First-principles data

When Al3In3P2As3Sb (space group Pmm2) is calculated with HSE (remark: doubtful: it includes the strain energy of another functional's geometry), the mixing energy relative to In6P2As3Sb and Al6P2As3Sb in the Pmm2 structure is 14.04 meV per atom.
We ran WC on AlIn5P2As3Sb (space group Pm) (remark: doubtful: it includes the strain energy of another functional's geometry) and found that its mixing energy relative to In6P2As3Sb and Al6P2As3Sb in the Pmm2 structure is 6.045 meV per atom.